Computed values

## CsRbNb2O6 [C2/m]
r2SCAN results
formation energy: -2.71 eV/atom

## LiTaS3 [C2/m], no spin
r2SCAN results
formation energy: -1.21 eV/atom

## NbSeOF7 [P1]
r2SCAN+D4 results
formation energy: -2.60 eV/atom

## BiGa3S6 [R3]
r2SCAN results
formation energy: -0.63 eV/atom

## K2TeO4 [Fd-3m]
r2SCAN results
formation energy: -1.51 eV/atom

## Be3PN [I212121]
r2SCAN results
formation energy: -0.55 eV/atom

## Fe2Co [I4/mmm]
r2SCAN results
formation energy: -0.17 eV/atom

## Cs2BaI4 [I-42d]
r2SCAN+rVV10 results
formation energy: -1.91 eV/atom

## Mn2ScRuO6 [R3]
r2SCAN+U results
formation energy: -2.23 eV/atom

## VO [R3m]
r2SCAN+U+rVV10 results
formation energy: -2.10 eV/atom
lab value: VO (Fm-3m): formation enthalpy = -431 kJ/mol, or -2.23 eV/atom (298 K)

## NaCaN [F-43m]
r2SCAN results
formation energy: -0.45 eV/atom

## Mg9Cr2Sb2Se7 [I4/mmm]
r2SCAN+rVV10 results
formation energy: -1.06 eV/atom

## Ca3N2 [C2/m]
r2SCAN results
formation energy: -0.91 eV/atom
lab value: Ca3N2 (Ia-3): formation enthalpy = -431 kJ/mol (single crystal, 298 K)

## TlGa3 [Pmmn]
r2SCAN results
formation energy: 0.07 eV/atom

## Si [P6122]
r2SCAN results
formation energy: 0.07 eV/atom

## CsBS2 [Immm]
r2SCAN+rVV10 results
formation energy: -0.99 eV/atom

## Li2HfN2 [Pmma]
r2SCAN results
formation energy: -1.25 eV/atom

## Na2TcO3 [C2/m]
r2SCAN+rVV10 results
formation energy: -1.85 eV/atom

## Li2PbCl6 [P-31c]
r2SCAN+rVV10 results
formation energy: -1.44 eV/atom

## Ta2WOs [F-43m]
PBE results
formation energy: -0.11 eV/atom

## MgNi [P4/mmm]
r2SCAN results
formation energy: -0.09 eV/atom

## NaVMoO6 [Cm]
r2SCAN+U results
formation energy: -2.17 eV/atom

## ThRu2B2 [Fddd]
r2SCAN results
formation energy: -0.64 eV/atom

## Ti2Ta3C3N2 [I4/mmm]
r2SCAN results
formation energy: -1.15 eV/atom

## NaFeO2 [P3121]
r2SCAN+U results
formation energy: -1.75 eV/atom
lab value: NaFeO2 (orthorhombic, Pna21): formation enthalpy = -698.3 kJ/mol, or -1.809 eV/atom (298 K)

## LuY2Ni3Pb3 [Amm2]
r2SCAN results
formation energy: -0.47 eV/atom

## Li2CoH7 [Imm2], no spin
r2SCAN results
formation energy: -0.20 eV/atom

## HfVF6 [Fm-3m]
PBE results
formation energy: -3.30 eV/atom

## MgBe4CdAs4 [R-3m]
HSE06 results
formation energy: -0.23 eV/atom

## LaThTe6 [Amm2]
vdW-DF3-opt2 results
formation energy: -1.05 eV/atom

## Ca2MnNbO6 [P21/c]
PBE results
formation energy: -2.63 eV/atom

## Mn5FeC3 [Cm]
r2SCAN results
formation energy: -0.02 eV/atom